Calculated properties

[r2SCAN+rVV10] alpha-lead(II) oxide, freestanding sheet, 5-layer: electron affinity (EA) = 2.56 eV
[PBE] ordered Cd0.5Zn0.5O in P3m1, no. 156, (11-20) slab, film 5.2 angstroms in thickness: electron affinity (EA) = 4.66 eV
[PBE] rock-salt lithium chloride in Fm-3m, no. 225, (110) slab, film 9.1 angstroms in thickness: electron affinity (EA) = 1.65 eV
[PBE] HgZn2SeTe2 in P3m1, no. 156, (11-20) slab, film 6.4 angstroms in thickness: electron affinity (EA) = 3.39 eV
[r2SCAN+rVV10] Sn2S3Se in Pm, sheet, 2 layers (remark: doubtful): electron affinity (EA) = 5.19 eV
[r²SCAN] zinc sulphide (ZnS), (10-10) surface slab, ca. 13 Å thick, outermost sulfur exchanged for selenium: electron affinity (EA) = 3.62 eV
[LAK] rhombohedral CrCl3 in R-3, sheet, 1 layer: electron affinity (EA) = 4.84 eV
[PBE] AlGa7Te2Se2S4, freestanding sheet (remark: doubtful): electron affinity (EA) = 3.93 eV